{"formula": "an isolated pair of neutral H and Nb atoms", "case": "lowest electronic state found, head-on collision, by centre-of-mass energy", "xc": "scalar-relativistic CCSD(T)", "remark": "not checked against measurements", "distance of closest approach (at 1 eV) [Å]": 1.205, "distance of closest approach (at 3 eV) [Å]": 1.120, "distance of closest approach (at 10 eV) [Å]": 0.948, "distance of closest approach (at 30 eV) [Å]": 0.742, "distance of closest approach (at 100 eV) [Å]": 0.519, "distance of closest approach (at 300 eV) [Å]": 0.3343}
{"formula": "gaseous NiI2", "case": "name: nickel diiodide", "xc": "ωB97M-V//ωB97X-D3(BJ)", "remark": "not checked against measurements; the ion may have a lower form", "adiabatic ionization energy (the cation is rearranged) [eV]": 9.48}
{"formula": "wurtzite AlN doped with 20.8% Sc on the cation sites", "case": "stress-free, Al₃₈Sc₁₀N₄₈ SQS supercell, one configuration", "xc": "LDA", "longitudinal sound speed along c at open circuit [km/s]": 9.42}
{"formula": "bilayer H-MoTe₂ at 0° twist with the stacking sequence AbA BcB", "case": "-1% in-plane biaxial strain, sites labeled bottom to top, uppercase for anions and lowercase for cations", "xc": "rev-vdW-DF2 with spin-orbit coupling", "remark": "not checked against measurements", "valence band maximum relative to the vacuum above (at K) [eV]": -4.916, "share of the valence band maximum on layer 1 from the bottom [%]": 2, "share of the valence band maximum on layer 2 from the bottom [%]": 98, "conduction band minimum relative to the vacuum above (at 0.61 of the way from Γ to K) [eV]": -4.057, "share of the conduction band minimum on layer 1 from the bottom [%]": 59, "share of the conduction band minimum on layer 2 from the bottom [%]": 41}
{"formula": "α-cristobalite SiO2(101) with 4.9 single silanols per nm²", "case": "band of the O-H stretch of hydrogen-bonded OH bonded to Si (one mode per cell) at the reacting site after the step Hf-O-H* + SiH3(NiPr2) → Hf-O-SiH3* + HNiPr2 (earlier: HfCl4 binds at O-H and loses Cl as HCl, then H2O replaces the grafted group's Cl with OH, releasing HCl (three times)), 1.6 nm² cell", "xc": "r2SCAN+rVV10", "remark": "such values missed their lab check in r2SCAN+rVV10; the product may have lower forms", "harmonic wavenumber [cm-1]": 3403, "harmonic wavenumber with D in place of H [cm-1]": 2486}
{"formula": "isolated neutral Cl–Cs atom pair", "case": "lowest electronic state identified", "xc": "scalar-relativistic r2SCAN", "highest occupied orbital energy (0.25 Å apart) [eV]": -3.83, "highest occupied orbital energy (0.3 Å apart) [eV]": -3.67, "highest occupied orbital energy (0.35 Å apart) [eV]": -3.83, "highest occupied orbital energy (0.4 Å apart) [eV]": -3.99, "highest occupied orbital energy (0.45 Å apart) [eV]": -3.92, "highest occupied orbital energy (0.5 Å apart) [eV]": -3.88}
{"formula": "HZO (HfZrO₄)", "sg": "Pc, no. 7", "case": "O self-interstitial complexed with an O self-interstitial, polar orthorhombic polymorph, (001) planes occupied alternately by hafnium and zirconium, defect with net charge +1, electron spin 1/2 and symmetry close to C1", "xc": "DD-PBE0 on HSE06 geometries", "remark": "this charge is never the stable one", "net spin on all the Hf atoms [electrons]": -0.01, "net spin on all the O atoms [electrons]": 1.01, "net spin on all the Zr atoms [electrons]": -0.01}
{"formula": "gas-phase ion-pair formation e⁻ + S2 → S⁺ + S⁻ + e⁻", "case": "parent molecule: disulfur", "xc": "CCSD(T)//ωB97X-D3(BJ)", "remark": "not checked against measurements", "thermochemical threshold energy at 0 K [eV]": 12.51}